Simulation summary

crystal  space group  system  functional  remark  electron affinity [eV]
HfAuN  #166  (11-20) surface plane, d_slab = 10.5 Å  GGA-PBEsol  -  3.92
SnGe2SeTe2  #8  (010) surface plane, d_slab = 6.3 Å  optB86b-vdW  -  4.42
RbAg2Cl3  -  (010) thin film, ≈8-Å-thick layer with the outermost Ag substituted by Cu, indices in the ordered crystal's lattice basis  HSE  -  3.07
MgZnS2  I-42d  (110) surface, 5.9 Å film  BLYP  -  2.70
CdHg4Se2Te3  R3m  (11-20) surface, 9.0 Å film  TASK  doubtful: the cells may differ in a second way, such as a distortion that only some of them made, so their differences needn't come from the stated change  3.94
CsGeBiBr6  P312  (11-20) surface, 7.3 Å film  HSE12s  -  3.62
K2LaReN4  #82  (100) surface plane, d_slab = 12.1 Å  r²SCAN  -  1.68
Ca2AsH  #129  (100) surface plane, d_slab = 8.7 Å  r²SCAN+D3(BJ)  -  1.40
Sb6S4Se2Te3  -  isolated sheet  HISS  doubtful  4.22
LaCuO3  #57  (010) surface plane, d_slab = 19.0 Å  r²SCAN  -  4.05
InBiS2  #12  (010) surface plane, d_slab = 3.7 Å  r²SCAN+SOC  -  4.58
Cd3S2Te  P3m1  (11-20) surface, 10.7 Å film  HSE  -  3.95
orthorhombic beryllium silicon nitride  #33  (100) surface plane, d_slab = 10.0 Å  HSE  -  2.71
Rb2CuAuCl6  #139  (100) surface plane, d_slab = 3.5 Å  r²SCAN+D3(BJ)  -  5.18
SnPt3S4Se4  #8  isolated sheet, 1 monolayer  HSE12+SOC  doubtful  4.56
VPO5  P4/nmm  sheet, 1 layer  LDA  -  6.24
ordered PbSe0.6Te0.4  #71  (010) surface plane, d_slab = 6.3 Å  GGA-PBEsol  -  3.46
TlGaO2  #46  (010) surface plane, d_slab = 4.0 Å  HISS  -  2.71
KHBr2  P63/mmc  (11-20) surface, 5.1 Å film  r²SCAN  -  1.59
BiAlO3  #54  (001) surface plane, d_slab = 4.9 Å  HSE  -  2.14
Pb5S4Se  I4/m  (110) surface, 13.3 Å film  HSE12  -  3.08
Tl2PtCl4Br2  #139  (101) surface plane, d_slab = 17.1 Å  GGA-PBEsol  -  5.26
RbAg3Se2  #12  (110) surface plane, d_slab = 8.3 Å  SCAN+rVV10  -  2.74
WMo2S6  -  isolated sheet  WC  -  4.16